Simulation summary

With HSE06 on r2SCAN+rVV10 geometries, we obtain for NaCl-type ZnO with lithium substituting for 8.33% of the cations and charge-balancing vacancies at 4.17% of the oxygen positions (stress-free, one quasi-random Zn44Li4O46 cell) (remark: the same calculation in r2SCAN+rVV10 missed its lab check) an energy relative to the wurtzite-type (B4) structure of 199.6 meV per formula unit.
Calculations on a surface Zn atom (bonded to 2 O and F, and to F of the adsorbate; 2.7 Å below the adsorbate-free surface's top heavy atom) beside reacted F2 (split into 2 × F (on Zn)) on fluorinated wurtzite ZnO(10-10), with 11.9 F per nm² (coverage 0.75 per nm²) with r2SCAN ΔSCF on r2SCAN+rVV10 geometries (remark: its lab check passed, but had no case like this; the surface is metastable, as it has a lower form; its calibration, in a metal, may not carry over; other products may be lower) yield a Zn 2p3/2 core-level binding energy (CLBE, from the surface's pre-adsorption vacuum level, aligned to one measured peak) of 1028.79 eV.